Calculations on Re on C's site in C (Fd-3m) (charge -1) with DFT-PBEsol (remark: from a small supercell, whose images affect the defect strongly) yield an isotropic on-site force constant of Re of 55.1 eV/Å².